Relaxed structures from a DFT study of a Ga vacancy near the interface of Al2O3 on As-terminated In0.5Ga0.5As(001)

They can include metastable forms and reference structures, such as a clean host or a free molecule. Learned potentials proposed many of the starting structures, and made any amorphous part.

A periodic cell (Al58As56Ga23H4In24O81, charge -1), relaxed in r2SCAN:
246
Lattice="11.849 0 0 0 11.7451 0 -0.5169 -0.4714 31.2563" pbc="T T T"
As 7.892 2.095 0.147
As 4.155 4.814 0.222
As 8.134 7.862 0.246
As 0.909 0.783 0.257
H 5.263 5.852 0.308
As 10.752 5.033 0.436
As 0.776 6.695 0.5
As 3.48 9.449 0.641
As 9.64 9.821 0.593
In 0.022 2.888 1.534
In 5.831 8.85 1.531
Ga 2.696 11.586 1.598
Ga 8.553 0.126 1.713
In 5.782 3.067 1.65
Ga 2.693 5.868 1.922
Ga 9.062 6.102 1.866
In 11.754 8.786 1.872
As 4.173 1.44 3.002
As 10.133 1.527 3.074
As 7.462 4.547 3.088
As 4.267 7.336 3.196
As 7.309 10.3 3.196
As 1.484 4.248 3.292
As 1.468 10.277 3.325
As 10.21 7.451 3.509
In 5.746 0.077 4.632
Ga 8.776 2.98 4.564
In 11.67 0.057 4.656
Ga 2.936 2.874 4.669
In 5.821 5.871 4.687
Ga 2.899 8.792 4.688
In -0.044 5.804 4.766
Ga 8.735 8.916 4.769
As 1.517 1.459 6.134
As 7.422 1.517 6.077
As 4.232 10.31 6.149
As 4.274 4.354 6.156
As 10.117 4.383 6.153
As 1.552 7.333 6.169
As 7.389 7.382 6.17
As 10.14 10.349 6.195
Ga 2.883 0.018 7.627
Ga 8.793 0.089 7.605
In 5.886 2.945 7.649
In -0.066 2.955 7.61
Ga 2.911 5.859 7.6
Ga 8.79 5.916 7.608
In -0.062 8.84 7.612
In 5.835 8.87 7.658
As 4.276 1.48 9.107
As 10.181 1.504 9.088
As 1.534 4.439 9.075
As 7.458 4.455 9.111
As 4.253 7.332 9.071
As 10.175 7.375 9.079
As 1.533 10.31 9.098
As 7.472 10.353 9.086
Ga 2.912 2.984 10.548
Ga 2.906 8.805 10.527
In -0.037 0.07 10.572
In 5.931 0.073 10.605
Ga 8.863 3.006 10.556
In -0.075 5.902 10.553
In 5.824 5.892 10.593
Ga 8.848 8.892 10.555
As 4.33 10.253 11.949
As 1.551 1.561 12.019
As 1.503 7.394 12.006
As 7.46 7.395 11.984
As 7.515 1.603 12.073
As 4.24 4.428 12.084
As 10.27 4.377 12.066
As 10.242 10.347 12.053
Ga 3.066 0.095 13.335
Ga 8.848 5.905 13.373
Ga 8.97 0.186 13.502
Ga 2.722 5.843 13.498
In 5.935 8.889 13.521
In 5.774 2.882 13.611
In -0.031 8.859 13.559
In 0.131 3.075 13.674
As 1.677 10.433 14.811
As 7.529 4.465 14.947
As 10.104 7.336 14.911
As 4.151 7.366 14.874
As 7.625 10.439 14.879
As 4.074 1.516 15.005
As 10.404 1.552 15.154
As 1.712 4.442 15.253
In 6.149 6.325 16.098
In 5.795 0.02 16.218
In -0.116 5.92 16.39
Ga 3.017 9.028 16.351
Ga 9.046 9.043 16.369
Ga 8.962 3.116 16.485
In 0.262 -0.01 16.619
As 0.947 8.106 17.493
As 7.48 1.552 17.616
As 6.848 8.293 17.595
H 8.608 0.546 17.705
As 4.822 9.931 17.929
As 10.934 9.683 17.957
As 10.133 4.626 18.201
As 2.428 0.186 18.302
As 4.083 2.015 18.315
H 1.299 7.819 18.939
Al 2.892 3.559 19.575
O 6.88 5.736 19.693
O 9.52 11.348 19.689
O 1.36 4.419 19.754
O -0.093 1.779 19.854
Al -0.239 3.588 19.86
Al 8.644 5.602 19.934
Al 7.349 1.724 20.044
Al 6.867 7.674 19.952
O 3.808 4.927 20.342
Al 1.442 0.902 20.36
Al 10.262 0.957 20.388
O 9.026 2.251 20.444
O 8.706 7.36 20.432
O 6.858 9.404 20.375
Al 8.2 10.547 20.432
O 6.97 0.069 20.567
Al 5.463 10.605 20.612
O 6.046 2.731 20.733
Al 5.469 5.471 20.741
Al 4.427 1.799 20.871
Al 2.092 5.656 20.965
O 5.365 7.227 20.998
O 2.498 2.287 21.053
O 2.532 7.336 21.313
O 4.553 0.182 21.449
O 8.76 4.802 21.537
O 0.841 -0.139 21.588
O 11.117 3.582 21.605
O 0.347 6.078 21.629
Al 9.658 8.164 21.751
O 11.394 8.652 21.829
O 4.595 9.665 21.911
O 9.032 9.848 21.864
Al 9.278 3.145 22.021
Al 4.064 8.02 21.957
O 10.303 0.757 22.205
O 6.246 5.008 22.327
Al 0.966 7.616 22.337
Al 0.446 10.165 22.42
Al 6.147 3.218 22.509
O 2.177 4.747 22.485
O 4.404 2.693 22.563
O 7.746 2.408 22.66
Al 0.323 4.627 22.708
Al 2.68 3.112 22.778
Al 7.902 5.676 22.844
O 1.784 9.221 22.945
O 9.006 7.077 23.02
Al 9.627 11.006 23.036
Al 11.379 1.826 23.197
Al 4.615 11.05 23.236
O 0.984 2.839 23.349
O 10.033 2.857 23.727
O 3.946 7.552 23.7
O 5.811 0.74 23.847
O 11.148 10.533 23.78
O 8.355 -0.099 24.007
O 3.39 0.55 24.059
Al 7.408 1.406 24.075
O 1.112 7.218 24.076
O 5.947 9.976 24.172
O 8.306 4.722 24.313
O 11.396 5.067 24.309
O 6.097 3.166 24.377
Al 4.566 1.918 24.459
O 6.885 6.673 24.477
Al 2.457 8.499 24.499
O 0.152 1.127 24.689
O 3.083 3.183 24.658
Al 8.591 7.471 24.737
O 8.787 9.161 24.669
O 3.587 9.94 24.707
Al 5.157 7.038 24.841
Al 7.53 10.282 24.83
Al 9.918 4.21 24.895
Al 6.617 4.759 25.076
Al 1.429 2.305 25.227
O 4.901 5.357 25.33
Al 0.655 6.068 25.316
Al -0.236 11.318 25.291
Al 2.893 -0.347 25.581
O 7.83 1.62 25.825
Al 3.431 4.507 25.837
Al 5.134 9.826 25.792
O 1.238 10.631 25.88
O 2.276 5.764 25.966
O 9.487 6.726 26.001
O 2.346 1.203 26.314
O 4.829 1.986 26.281
O 0.777 3.482 26.304
O 5.143 8.074 26.269
O 2.147 8.343 26.28
O 10.335 0.11 26.423
O 9.768 3.415 26.465
O 6.894 10.202 26.473
Al 9.424 1.646 26.627
Al 6.468 2.4 26.668
O 6.79 4.156 26.724
O 4.27 11.037 26.791
O 0.174 6.688 26.913
Al 10.448 7.505 27.243
O 11.034 9.21 27.18
Al 1.044 9.474 27.292
Al 3.386 1.957 27.542
O 3.331 3.777 27.488
Al 2.018 6.909 27.459
Al 10.543 10.796 27.895
Al 0.987 3.577 28.019
Al 5.074 7.599 28.004
Al 7.579 9.969 28.088
O 3.722 6.476 28.215
O 8.356 8.423 28.234
O 6.8 2.004 28.336
Al 9.579 3.69 28.292
Al 6.661 4.854 28.332
O 9.279 1.905 28.393
O 6.479 6.593 28.433
O 0.359 11.048 28.377
O 8.931 11.085 28.544
O 1.678 8.397 28.638
Al 4.653 11.141 28.552
O 1.748 2.059 28.657
O 11.234 4.06 28.721
O 1.563 5.233 28.731
O 8.362 4.9 28.8
O 4.596 9.124 28.767
O 4.368 1.263 28.883
O 10.251 6.746 28.867
O 6.462 11.119 28.915
Al 3.498 4.853 28.966
Al 7.871 0.753 29.102
Al 8.356 6.862 29.077
O 2.872 10.991 29.128
O 5.322 4.058 29.158
Al 1.451 0.388 29.324
Al -0.21 5.684 29.402
Al 5.591 2.311 29.612
Al 2.955 9.246 29.556
H 9.53 9.543 30.412

A periodic cell (Al58As56Ga23H4In24O81, charge -3), relaxed in r2SCAN:
246
Lattice="11.849 0 0 0 11.7451 0 -0.5169 -0.4714 31.2563" pbc="T T T"
As 7.892 2.104 0.129
As 0.891 0.777 0.236
As 4.139 4.806 0.209
As 8.109 7.849 0.239
H 5.244 5.843 0.344
As 10.663 4.963 0.432
As 0.687 6.624 0.486
As 3.434 9.422 0.63
As 9.606 9.809 0.6
In 5.78 8.823 1.546
In 11.815 2.85 1.554
In 5.749 3.038 1.645
Ga 2.645 11.556 1.606
Ga 8.515 0.109 1.715
Ga 2.638 5.833 1.903
Ga 9.012 6.064 1.876
In 11.708 8.737 1.871
As 4.126 1.415 3.005
As 10.082 1.493 3.098
As 7.4 4.521 3.108
As 4.201 7.301 3.201
As 7.258 10.283 3.2
As 1.434 4.224 3.296
As 1.407 10.243 3.329
As 10.153 7.421 3.517
Ga 8.716 2.949 4.592
In 5.684 0.046 4.653
In 11.608 0.011 4.689
Ga 2.878 2.846 4.686
In 5.744 5.833 4.714
Ga 2.835 8.76 4.708
In 11.744 5.77 4.787
Ga 8.672 8.882 4.789
As 1.452 1.432 6.149
As 7.355 1.487 6.1
As 4.2 4.319 6.19
As 10.055 4.35 6.176
As 1.482 7.304 6.191
As 7.315 7.352 6.186
As 4.165 10.279 6.168
As 10.068 10.311 6.226
Ga 8.715 0.051 7.649
Ga 2.827 5.828 7.647
Ga 8.71 5.878 7.643
Ga 2.813 -0.009 7.661
In 5.815 2.905 7.695
In 11.716 2.919 7.655
In 5.761 8.835 7.699
In 11.711 8.796 7.66
As 4.2 1.444 9.148
As 10.102 1.47 9.123
As 1.443 4.414 9.129
As 7.381 4.422 9.15
As 4.176 7.296 9.105
As 10.088 7.332 9.112
As 1.456 10.283 9.122
As 7.385 10.324 9.129
In -0.119 0.03 10.622
Ga 2.847 2.966 10.606
Ga 8.779 2.962 10.622
In 11.649 5.851 10.637
Ga 2.825 8.778 10.574
Ga 8.753 8.844 10.611
In 5.833 0.025 10.685
In 5.736 5.851 10.655
As 1.479 1.527 12.046
As 1.402 7.366 12.025
As 7.366 7.354 12.037
As 4.257 10.18 12.018
As 7.416 1.571 12.127
As 10.149 10.307 12.085
As 10.126 4.346 12.161
As 4.168 4.391 12.154
Ga 2.992 0.052 13.375
Ga 8.637 5.833 13.528
Ga 8.867 0.136 13.558
Ga 2.673 5.889 13.554
In -0.128 8.819 13.609
In 5.847 8.785 13.646
In 5.76 2.907 13.748
In 0.046 3.03 13.712
As 1.577 10.41 14.841
As 10 7.288 14.934
As 7.524 10.389 14.934
As 4.01 1.474 15.035
As 4.123 7.282 14.97
As 10.303 1.521 15.171
As 7.256 4.593 15.206
As 1.633 4.432 15.252
In 5.698 -0.019 16.307
Ga 8.828 3.128 16.447
In -0.188 5.899 16.402
Ga 8.844 8.896 16.432
Ga 2.946 8.985 16.35
In 0.151 -0.047 16.668
In 5.176 5.72 16.878
As 6.63 8.029 17.523
As 0.867 8.075 17.501
As 7.444 1.513 17.628
H 8.592 0.528 17.697
As 10.815 9.609 17.958
As 4.816 9.809 17.957
As 10.216 4.542 18.214
As 2.347 0.131 18.272
As 4 1.944 18.398
Al 3.323 4.211 18.76
H 1.202 7.755 18.944
O 1.636 4.477 19.565
O 7.043 5.727 19.718
O 9.602 11.405 19.677
O 0 1.82 19.798
Al 0.035 3.62 19.813
Al 8.8 5.621 19.91
Al 6.973 7.704 19.894
Al 7.36 1.754 20.044
Al 10.349 1.03 20.325
O 3.99 5.033 20.264
O 6.96 9.437 20.314
Al 1.468 0.857 20.362
O 9.058 2.285 20.397
O 8.816 7.388 20.398
Al 8.285 10.584 20.391
O 7.054 0.09 20.586
Al 5.542 10.635 20.578
O 6.048 2.754 20.72
Al 5.627 5.502 20.731
Al 4.312 1.846 20.879
Al 2.287 5.591 20.907
O 5.531 7.252 21.032
O 2.468 1.988 21.331
O 2.66 7.308 21.3
O 0.671 -0.278 21.391
O 4.658 0.221 21.445
O 8.937 4.814 21.524
O 11.297 3.536 21.596
O 0.484 6.036 21.552
Al 9.694 8.193 21.744
O 11.438 8.569 21.83
O 9.118 9.901 21.845
Al 4.185 8.027 21.929
O 4.676 9.688 21.883
Al 9.365 3.125 21.979
O 10.341 0.916 22.178
O 6.362 5.013 22.332
Al 1.075 7.579 22.262
O 2.302 4.703 22.426
Al 0.437 10.101 22.361
Al 6.191 3.218 22.482
O 7.809 2.438 22.641
O 4.458 2.736 22.59
Al 0.445 4.66 22.7
Al 2.707 3.051 22.775
Al 8.019 5.648 22.777
O 1.824 9.231 22.896
Al 9.701 11.141 22.938
O 8.984 7.125 23.009
Al 11.45 1.971 23.153
Al 4.698 11.109 23.176
O 1.02 2.982 23.471
O 10.083 2.941 23.726
O 4.019 7.588 23.686
O 11.16 10.552 23.721
O 5.884 0.779 23.843
O 8.426 -0.084 23.981
O 1.214 7.204 24.017
O 3.467 0.566 24.056
Al 7.482 1.434 24.053
O 5.994 10.018 24.15
O 8.355 4.786 24.304
O -0.403 5.143 24.286
Al 4.626 1.951 24.441
O 6.168 3.193 24.387
Al 2.513 8.522 24.442
O 0.232 1.136 24.589
O 6.899 6.702 24.586
O 3.133 3.177 24.684
O 3.621 9.954 24.701
Al 8.591 7.45 24.751
O 8.804 9.132 24.769
Al 7.587 10.298 24.803
Al 9.969 4.299 24.891
Al 5.179 7.067 24.869
Al 6.655 4.819 25.046
Al 1.46 2.33 25.233
Al -0.195 11.349 25.212
O 4.915 5.378 25.325
Al 0.7 6.128 25.292
Al 2.932 -0.328 25.553
O 7.902 1.652 25.804
Al 3.463 4.516 25.825
Al 5.171 9.869 25.762
O 1.261 10.651 25.839
O 2.295 5.763 25.972
O 9.546 6.694 25.981
O 2.16 8.348 26.23
O 2.375 1.208 26.315
O 4.88 2 26.275
O 0.782 3.461 26.338
O 5.154 8.125 26.282
O 10.414 0.171 26.384
O 6.92 10.262 26.447
O 9.808 3.479 26.459
Al 9.492 1.704 26.6
Al 6.522 2.447 26.611
O 6.827 4.204 26.702
O 4.292 11.051 26.791
O 0.209 6.718 26.91
Al 10.469 7.532 27.214
O 11.065 9.236 27.151
Al 1.074 9.49 27.24
Al 2.062 6.934 27.433
Al 3.436 1.97 27.518
O 3.367 3.792 27.486
Al 10.595 10.838 27.843
Al 1.021 3.587 28.037
Al 5.105 7.639 28.006
Al 7.623 10.005 28.044
O 3.758 6.503 28.207
O 8.385 8.45 28.21
O 6.848 2.045 28.294
Al 9.617 3.734 28.282
Al 6.692 4.888 28.308
O 9.33 1.943 28.373
O 6.507 6.626 28.425
O 0.407 11.066 28.351
O 8.98 11.121 28.493
Al 4.693 11.163 28.543
O 1.722 8.43 28.599
O 1.789 2.077 28.673
O 11.269 4.101 28.737
O 1.603 5.263 28.72
O 8.392 4.941 28.783
O 10.28 6.785 28.848
O 4.628 9.153 28.791
O 4.415 1.286 28.867
O 6.509 11.146 28.894
Al 3.539 4.875 28.952
Al 7.915 0.788 29.06
Al 8.38 6.892 29.062
O 5.362 4.092 29.153
O 2.916 11.025 29.153
Al 1.483 0.406 29.317
Al -0.153 5.743 29.341
Al 5.642 2.337 29.574
Al 2.977 9.277 29.551
H 9.49 9.549 30.418

A periodic cell (Al58As56Ga23H4In24O81, net moment 1 μB), relaxed in r2SCAN:
246
Lattice="11.849 0 0 0 11.7451 0 -0.5169 -0.4714 31.2563" pbc="T T T"
As 7.893 2.099 0.161
As 4.15 4.811 0.215
As 0.918 0.793 0.257
H 5.257 5.849 0.314
As 8.131 7.851 0.253
As 10.719 5.01 0.431
As 0.745 6.667 0.483
As 3.485 9.456 0.643
As 9.631 9.815 0.599
In 0.01 2.886 1.534
In 5.83 8.845 1.529
In 5.773 3.068 1.649
Ga 2.694 11.589 1.6
Ga 8.545 0.119 1.716
Ga 2.676 5.862 1.906
Ga 9.055 6.093 1.874
In 11.75 8.773 1.856
As 4.165 1.444 3.007
As 10.124 1.523 3.076
As 7.449 4.544 3.095
As 4.25 7.332 3.186
As 7.299 10.297 3.201
As 1.473 4.249 3.29
As 1.456 10.27 3.316
As 10.205 7.451 3.508
In 11.658 0.048 4.647
In 5.734 0.076 4.628
Ga 8.765 2.977 4.561
Ga 2.924 2.877 4.666
In 5.803 5.87 4.679
Ga 2.885 8.787 4.677
In -0.055 5.803 4.76
Ga 8.726 8.914 4.763
As 1.501 1.456 6.129
As 7.408 1.516 6.077
As 4.214 10.309 6.142
As 4.256 4.361 6.159
As 10.104 4.384 6.151
As 1.538 7.333 6.17
As 7.374 7.38 6.163
As 10.126 10.35 6.197
Ga 2.862 0.013 7.615
Ga 8.774 0.089 7.599
In 5.872 2.949 7.636
In -0.078 2.957 7.599
Ga 2.895 5.864 7.599
Ga 8.776 5.919 7.597
In -0.08 8.836 7.602
In 5.819 8.872 7.641
As 4.259 1.479 9.094
As 10.163 1.507 9.083
As 1.52 4.436 9.077
As 7.442 4.458 9.104
As 4.237 7.349 9.073
As 10.156 7.377 9.078
As 1.514 10.308 9.096
As 7.451 10.351 9.085
Ga 2.903 2.976 10.531
Ga 8.848 3.014 10.541
In -0.093 5.902 10.541
Ga 2.88 8.81 10.53
Ga 8.828 8.893 10.549
In -0.068 0.06 10.554
In 5.902 0.073 10.589
In 5.82 5.911 10.571
As 1.507 1.577 12.004
As 1.479 7.393 12.006
As 7.44 7.406 11.99
As 4.308 10.27 11.968
As 7.505 1.587 12.056
As 10.242 4.386 12.059
As 4.218 4.451 12.058
As 10.216 10.349 12.054
Ga 2.917 0.053 13.312
Ga 8.844 5.925 13.37
Ga 8.952 0.185 13.512
In 5.847 3.016 13.542
Ga 2.703 5.842 13.489
In -0.059 8.854 13.547
In 5.908 8.887 13.531
In 0.079 3.074 13.664
As 4.317 1.356 14.833
As 1.62 10.422 14.846
As 10.119 7.317 14.921
As 4.125 7.359 14.871
As 7.627 10.413 14.882
As 7.542 4.494 14.971
As 10.381 1.539 15.161
As 1.709 4.402 15.219
In 6.111 6.318 16.112
Ga 2.997 9.014 16.349
In 5.874 -0.041 16.361
In -0.105 5.882 16.414
Ga 9.043 9.012 16.388
Ga 8.957 3.105 16.492
In 0.211 -0.022 16.666
As 0.944 8.082 17.503
As 6.83 8.28 17.589
As 7.495 1.567 17.68
H 8.636 0.576 17.759
As 10.916 9.647 17.992
As 4.781 9.895 17.956
As 4.042 2.015 18.247
As 10.129 4.591 18.194
As 2.407 0.173 18.295
H 1.317 7.805 18.944
Al 2.885 3.564 19.549
O 1.35 4.411 19.742
O 6.871 5.736 19.679
O 9.526 11.342 19.666
O -0.085 1.75 19.9
Al -0.242 3.558 19.86
Al 8.631 5.588 19.921
Al 6.872 7.674 19.943
Al 7.377 1.717 20.119
O 3.805 4.922 20.325
O 6.871 9.409 20.348
Al 1.461 0.893 20.377
O 8.721 7.347 20.383
Al 8.225 10.541 20.446
Al 10.281 0.897 20.461
O 9.066 2.221 20.472
O 6.992 0.061 20.62
Al 5.491 10.608 20.64
O 6.035 2.73 20.717
Al 5.461 5.482 20.734
Al 4.43 1.804 20.858
O 2.533 2.291 21.015
Al 2.086 5.65 20.961
O 5.368 7.239 20.986
O 2.547 7.326 21.31
O 4.54 0.182 21.416
O 8.742 4.811 21.53
O 0.908 -0.137 21.629
O 11.098 3.623 21.581
O 0.354 6.085 21.627
Al 9.705 8.136 21.682
O 11.426 8.66 21.816
O 9.06 9.798 21.83
O 4.624 9.669 21.929
Al 9.292 3.165 22.013
Al 4.069 8.028 21.959
O 10.326 0.628 22.25
O 6.241 5.022 22.319
Al 0.986 7.615 22.34
Al 0.469 10.169 22.444
Al 6.139 3.235 22.495
O 2.164 4.725 22.473
O 7.74 2.43 22.624
O 4.404 2.689 22.558
Al 0.314 4.615 22.692
Al 2.674 3.095 22.77
Al 7.903 5.699 22.851
O 1.812 9.209 22.947
O 9.046 7.086 22.98
Al 11.372 1.731 23.218
Al 9.59 10.786 23.186
Al 4.617 11.051 23.249
O 0.975 2.784 23.313
O 10.04 2.818 23.7
O 3.961 7.552 23.697
O 5.822 0.746 23.83
O 11.203 10.483 23.841
O 8.353 -0.055 24.003
O 3.404 0.545 24.06
Al 7.414 1.444 24.058
O 1.12 7.208 24.078
O 5.946 9.99 24.189
O 8.326 4.725 24.312
O 11.399 5.048 24.303
O 6.118 3.164 24.361
O 6.924 6.722 24.415
Al 4.576 1.919 24.452
Al 2.468 8.488 24.507
O 8.813 9.295 24.473
O 3.087 3.188 24.646
O 0.154 1.121 24.737
Al 8.62 7.577 24.655
O 3.593 9.935 24.721
Al 5.192 7.045 24.819
Al 7.508 10.361 24.836
Al 9.934 4.163 24.868
Al 6.643 4.747 25.073
Al 1.439 2.306 25.225
O 4.938 5.363 25.307
Al 0.667 6.049 25.313
Al -0.21 11.306 25.337
Al 2.914 -0.343 25.593
O 7.835 1.628 25.824
Al 3.458 4.515 25.822
Al 5.137 9.812 25.803
O 1.273 10.642 25.92
O 2.297 5.768 25.957
O 9.472 6.893 25.965
O 2.37 1.214 26.311
O 4.846 1.994 26.272
O 0.794 3.497 26.294
O 5.168 8.064 26.261
O 2.155 8.339 26.287
O 10.333 0.097 26.44
O 9.785 3.409 26.456
O 6.936 10.17 26.478
Al 9.43 1.64 26.631
Al 6.48 2.397 26.681
O 6.803 4.154 26.722
O 4.302 11.046 26.792
O 0.175 6.677 26.908
Al 10.467 7.535 27.238
O 11.057 9.233 27.191
Al 1.069 9.479 27.311
Al 3.403 1.971 27.539
O 3.357 3.789 27.476
Al 2.036 6.904 27.457
Al 10.557 10.808 27.928
Al 1.003 3.586 28.01
Al 5.097 7.6 28.001
Al 7.593 9.98 28.115
O 3.744 6.479 28.209
O 6.814 2.016 28.349
Al 9.599 3.693 28.291
Al 6.679 4.856 28.331
O 8.364 8.443 28.277
O 9.292 1.912 28.395
O 6.501 6.594 28.429
O 0.374 11.061 28.398
O 1.695 8.393 28.647
O 8.945 11.097 28.574
Al 4.667 11.152 28.555
O 1.766 2.073 28.653
O 11.252 4.074 28.714
O 1.583 5.25 28.711
O 8.381 4.905 28.789
O 4.615 9.126 28.76
O 4.381 1.274 28.88
O 10.26 6.756 28.85
O 6.472 11.136 28.915
Al 3.524 4.858 28.958
Al 7.886 0.767 29.118
Al 8.368 6.866 29.08
O 2.889 10.994 29.127
O 5.337 4.066 29.16
Al 1.473 0.403 29.33
Al -0.185 5.707 29.364
Al 5.599 2.32 29.621
Al 2.976 9.247 29.557
H 9.513 9.539 30.417

A periodic cell (Al58As56Ga23H4In24O81, charge -3), relaxed in r2SCAN:
246
Lattice="11.849 0 0 0 11.7451 0 -0.5169 -0.4714 31.2563" pbc="T T T"
As 3.977 4.711 0.109
As 1.032 0.69 0.342
As 8.808 1.747 0.302
H 5.313 5.405 0.273
As 8.242 7.731 0.311
As 10.913 5.044 0.488
As 0.899 6.74 0.502
As 3.667 9.49 0.634
As 9.81 9.642 0.629
In 6.382 2.614 1.146
In 0.063 2.799 1.547
In 6.002 8.821 1.549
Ga 2.937 11.639 1.631
Ga 8.977 11.714 1.848
Ga 2.813 5.885 1.857
Ga 9.18 6.014 1.942
In 0.084 8.763 1.928
As 4.501 1.497 2.896
As 7.593 4.353 2.973
As 4.424 7.31 3.179
As 7.51 10.261 3.243
As 10.406 1.46 3.312
As 1.629 4.234 3.253
As 1.679 10.278 3.343
As 10.37 7.405 3.543
In 5.917 0.087 4.605
Ga 3.184 2.902 4.566
Ga 8.949 2.967 4.601
In 6.029 5.791 4.572
Ga 3.092 8.786 4.694
In 0.118 0.028 4.809
In 0.139 5.767 4.777
Ga 8.901 8.878 4.803
As 7.574 1.516 6.115
As 4.456 4.386 6.139
As 1.792 1.527 6.163
As 10.272 4.401 6.198
As 1.714 7.345 6.18
As 7.529 7.334 6.158
As 4.412 10.334 6.168
As 10.309 10.335 6.239
Ga 8.961 0.105 7.626
In 0.122 2.976 7.608
Ga 3.086 5.886 7.594
Ga 8.95 5.945 7.631
In 0.11 8.846 7.639
In 6.01 8.871 7.641
Ga 3.096 0.077 7.654
In 6.06 2.993 7.655
As 10.349 1.55 9.114
As 1.675 4.503 9.103
As 4.408 7.371 9.087
As 10.318 7.417 9.115
As 1.686 10.383 9.103
As 7.619 10.38 9.106
As 4.433 1.579 9.152
As 7.629 4.497 9.165
Ga 3.064 8.889 10.506
In 0.106 0.117 10.606
In 6.094 0.159 10.593
Ga 3.048 3.08 10.584
Ga 9.057 3.063 10.612
In 0.048 5.949 10.592
In 5.984 5.953 10.621
Ga 9.006 8.946 10.582
As 4.488 10.335 11.916
As 7.631 7.453 12.019
As 1.572 7.554 11.992
As 1.695 1.629 12.058
As 7.661 1.678 12.096
As 4.373 4.52 12.133
As 10.364 10.427 12.112
As 10.44 4.455 12.195
Ga 3.214 0.128 13.324
Ga 2.961 6.147 13.403
Ga 8.933 5.955 13.489
In 6.157 9.045 13.484
Ga 9.089 0.28 13.552
In 5.955 2.987 13.656
In 0.092 8.989 13.66
In 0.291 3.069 13.791
As 4.312 7.666 14.727
As 1.748 10.648 14.902
As 4.203 1.581 14.957
As 10.202 7.443 14.985
As 7.717 10.589 14.965
As 7.495 4.67 15.057
As 1.746 4.9 15.241
As 10.428 1.678 15.267
In 5.786 0.08 16.295
Ga 3.112 9.148 16.286
In 5.614 6.13 16.351
Ga 9.101 9.143 16.423
Ga 8.848 3.206 16.515
As 3.701 4.285 16.637
In -0.17 6.107 16.676
In 0.386 0.261 16.757
As 6.795 8.204 17.538
As 1.062 8.28 17.567
H 8.418 0.642 17.837
As 7.33 1.688 17.75
As 4.942 9.871 17.897
As 11.033 9.851 18.019
As 2.529 1.263 18.184
As 10.065 4.608 18.269
Al 2.751 3.779 18.8
H 1.466 8.075 19.012
O 1.285 4.362 19.676
O 6.781 5.733 19.689
O 9.382 11.319 19.693
O -0.222 1.71 19.915
Al -0.289 3.503 19.872
Al 6.781 7.679 19.909
Al 8.534 5.58 19.964
Al 7.21 1.687 20.221
O 3.723 4.811 20.169
Al 1.389 0.876 20.277
O 8.629 7.336 20.402
O 6.777 9.392 20.389
Al 10.177 0.857 20.479
O 8.94 2.187 20.483
Al 8.121 10.518 20.521
Al 5.396 10.62 20.562
O 4.27 0.169 20.661
O 5.746 2.666 20.661
Al 5.319 5.481 20.666
O 6.901 0.035 20.777
Al 2.076 5.509 20.904
Al 4.128 1.801 20.953
O 5.249 7.253 20.951
O 2.356 2.065 21.263
O 2.505 7.229 21.291
O 0.772 11.347 21.271
O 10.99 3.568 21.605
O 8.583 4.807 21.587
O 0.301 6 21.572
Al 9.645 8.088 21.689
O 11.371 8.559 21.788
Al 3.974 8.063 21.946
O 9.009 9.756 21.863
Al 9.14 3.155 21.99
O 4.542 9.769 21.981
O 10.263 0.616 22.279
O 6.059 4.988 22.283
Al 0.94 7.518 22.283
Al 0.406 10.081 22.342
Al 5.964 3.211 22.434
O 7.548 2.36 22.531
O 2.098 4.653 22.459
O 4.281 2.578 22.626
Al 0.224 4.59 22.68
Al 2.522 3.011 22.801
Al 7.711 5.749 22.895
O 1.765 9.143 22.917
O 9.038 7.034 22.995
Al 9.519 10.756 23.216
Al 11.195 1.794 23.25
O 0.81 2.824 23.403
Al 4.56 10.818 23.499
O 9.813 2.822 23.7
O 3.901 7.52 23.675
O 5.684 0.587 23.788
O 11.174 10.442 23.782
O 8.254 -0.066 24.01
Al 7.234 1.402 24.041
O 1.058 7.121 24.024
O 3.31 0.403 24.082
O 6.855 6.895 24.198
O 6.018 2.995 24.309
O 11.248 5.032 24.273
O 5.905 9.857 24.316
O 8.111 4.725 24.363
Al 4.458 1.802 24.46
Al 2.38 8.393 24.5
O 8.789 9.321 24.507
Al 8.55 7.598 24.622
O 0.007 1.1 24.732
O 2.984 3.11 24.667
Al 5.172 6.995 24.756
O 3.533 9.828 24.789
Al 9.769 4.18 24.862
Al 7.459 10.348 24.924
Al 1.296 2.279 25.246
Al 6.515 4.457 25.152
O 4.922 5.285 25.272
Al 0.578 5.979 25.27
Al -0.298 11.257 25.303
Al 2.816 11.325 25.641
Al 3.379 4.467 25.819
O 7.629 1.495 25.882
O 2.217 5.719 25.902
Al 5.093 9.697 25.936
O 1.17 10.593 25.926
O 9.314 6.869 25.969
O 2.251 1.163 26.291
O 4.747 1.917 26.289
O 0.647 3.483 26.282
O 5.123 7.935 26.256
O 2.028 8.282 26.273
O 10.209 0.01 26.395
O 9.628 3.34 26.404
Al 9.277 1.551 26.593
O 6.866 10.111 26.559
O 6.692 3.948 26.797
O 0.063 6.636 26.816
O 4.234 10.999 26.806
Al 6.343 2.189 26.929
Al 10.376 7.448 27.229
O 10.951 9.157 27.202
Al 0.956 9.425 27.326
Al 3.241 1.94 27.546
O 3.188 3.75 27.461
Al 1.891 6.836 27.45
Al 10.439 10.741 27.912
Al 0.878 3.562 27.999
Al 5.006 7.492 27.997
O 3.61 6.431 28.145
Al 9.477 3.607 28.249
Al 7.483 9.922 28.218
O 9.146 1.846 28.329
Al 6.57 4.757 28.371
O 6.407 6.497 28.443
O 8.228 8.376 28.359
O 0.249 11.017 28.393
O 1.613 2.017 28.621
O 6.662 1.956 28.636
O 1.6 8.342 28.645
O 8.845 11.029 28.569
Al 4.561 11.135 28.586
O 11.116 3.979 28.698
O 1.403 5.235 28.67
O 4.532 9.048 28.69
O 8.281 4.811 28.804
O 10.167 6.662 28.835
O 4.223 1.232 28.852
Al 3.375 4.86 28.987
O 6.351 11.082 28.997
O 5.147 4.053 29.079
Al 8.282 6.785 29.118
O 2.775 10.911 29.076
Al 1.37 0.34 29.341
Al 7.841 0.699 29.273
Al -0.36 5.574 29.5
Al 2.914 9.172 29.54
Al 5.265 2.37 29.787
H 9.659 9.439 30.448
